{"compound": "amorphous Ga-Zn-O with Ga:Zn = 1:1", "system": "Zn atom (bonded to 4 O at 1.93 to 2.00 Å), quenched structure 1, no defects", "method": "r²SCAN", "remark": "such values missed their lab check; a learned potential made the glass; the sign means little, as η is near 1", "quadrupole coupling C_Q of ⁶⁷Zn [MHz]": 7.3, "field-gradient asymmetry η": 0.92}